DFT results

bare Rh(111), surface Rh atom (bonded to 9 Rh, and to Cl of the adsorbate; 0.1 Å above the adsorbate-free surface's top heavy atom; one of 2 alike) beside intact adsorbed SiMe2Cl2, coverage 1.01 per nm²
functional: r2SCAN+rVV10
remark: at best metastable, as a reacted form is lower
d$_{min}$(Rh–Rh): 2.68 Å
upper end of the Rh–Rh bond-length range: 2.71 Å
r(Rh_surf–Cl_ads): 2.60 Å